Computed values

low-density amorphous InGaZnO4 (4.75 g/cm³), O atom (bonded to 1 Ga and 2 Zn at 1.80 to 2.01 Å), defect-free, quenched sample 6 by HSE06 on r²SCAN geometries (remark: such values missed their lab check; a learned potential made the glass) => ¹⁷O quadrupole coupling constant (C_Q) 4.08 MHz